First-principles data

An ordered monolayer of the phosphonic acid C11H23O3P (R-PO(OH)2 → RPO3H* + ½ H2, R = undec-10-enyl) on adsorbate-free Ta(110) surface (areal density 3.72 nm⁻², 2-molecule supercell) was studied in optB88-vdW on rev-vdW-DF2 geometries (remark: this kind of calculation missed its lab check; such changes were mostly too negative; noisy by about 0.05 eV), where its overlayer-induced change in work function ΔW equals -2.10 eV.
An O atom (bonded to 1 Ga and 2 Zn; 2.80 Å from the defect) at interstitial H (charge -1; as a hydroxyl; nearest metals Zn at 2.6 Å, In at 2.8 Å, Ga at 2.8 Å, In at 2.8 Å and Zn at 2.9 Å) in amorphous multicomponent oxide with In, Ga and Zn cations in a mole ratio of 3:1:2 was studied in r2SCAN (remark: not checked against measurements; a learned potential made the glass; it may ionize in a larger cell; metals trap two of the electrons, and in HSE06 such forms are almost never as stable as charge +1; without the cell's charged background, about 0.2 eV higher per unit of positive charge; with the core hole its sign may differ), where its O 1s binding energy shift without final-state effects, relative to the O average in the defect-free film equals -0.20 eV and its defect-induced initial-state shift in the O 1s binding energy of the same atom equals 0.06 eV.